Computed values

orthorhombic MgMoB4 [No. 55] | DFT-r2SCAN | K0: 209 GPa
monoclinic Ge3Se4 [No. 12] | r2SCAN+rVV10 | K0: 56 GPa
orthorhombic Nb4WCN4 [No. 38] | DFT-r2SCAN | K0: 345 GPa
rhombohedral Rh4Pd2Pt [No. 166] | DFT-r2SCAN | K0: 247 GPa
orthorhombic MnPd4In [No. 63] | DFT-r2SCAN | K0: 150 GPa
namansilite (NaMnSi2O6) | DFT-r2SCAN | K0: 130 GPa
orthorhombic Ag2ZnO4 [No. 70] | DFT-r2SCAN | K0: 91 GPa
trigonal Hg2Sc6N3S2 [No. 164] | DFT-r2SCAN | K0: 122 GPa